DFT results

- α-cristobalite SiO2(101) with a single-silanol density of 4.9 nm⁻², band of the skeletal bend at N bonded to two C and Mo (mixed with the skeletal bend at Mo bonded to three N and O; torsion of CH3 bonded to N; one mode per cell) at the reacting site after the step O-H* + Mo(NMe2)4 → O-Mo(NMe2)3* + HNMe2, 1.6 nm² cell: rev-vdW-DF2 (remark: not checked against measurements; the product may have lower forms; less sure, as it couples to atoms that were held) infrared intensity (per cell, field normal to the surface) 4.4 km/mol